First-principles data

Heusler TiNi<sub>2</sub>In, point defect Hf<sub>Ti</sub>, 12.5% Hf doping by DFT-r2SCAN → lattice parameter a 6.092 Å, average bond length at the dopant site (8 nearest neighbors) 2.679 Å, ΔV/V (per-atom volumes) 1.002 %